| Formula | Symmetry | System | Method | Vacuum work function [eV] |
|---|---|---|---|---|
| orthorhombic TiMo | Pmmn | (010) face, film 8.9 angstroms in thickness | DFT-HSE06 | 4.54 |
| cubic TaTcIrAl | F-43m | (110) face, film 10.9 angstroms in thickness | r²SCAN+SOC | 4.69 |